DFT results

1. a Si vacancy near the interface of SiO2 on Si(001) (model 3), 2.1 Å into the Si from interface 1, at a site bonded to 4 Si: HISS (remark: one site in one model; shallow levels aren't counted; the defect moves or rebonds away from this site; includes a wider rearrangement of the stack; its rebonding leaves an atom further out short of a bond) stable charge state at the Si VBM 1 e, stable charge state at the Si CBM -1 e